film of Mo(110) on LaPO4(010)
functional: r2SCAN+rVV10
remark: this method failed a lab check: a work of adhesion's change between two substrates
work of separation: 0.97 J/m²
work of adhesion (at most twice the metal's surface energy): 0.97 J/m²
contact angle: 136 degrees

film of Cd(0001) on α-silicon nitride-type Si3N4(0001)
functional: r2SCAN+rVV10
spacing: 2.92 Å

GaSe(0001) (P6_3/mmc)/cubic SrSe(100) interface
functional: r2SCAN+rVV10
work of separation: 0.28 J/m²
shortest distance across: 3.73 Å
interface dipole: 0.06 eV

monolayer α-In2Se3 (tetrahedral In down) on Ag(100)
functional: r2SCAN+rVV10 with HSE06 band edges
remark: this method failed a lab check: a barrier's change between two contacts, against spectra
electron barrier: 0.098 eV
hole barrier: 1.44 eV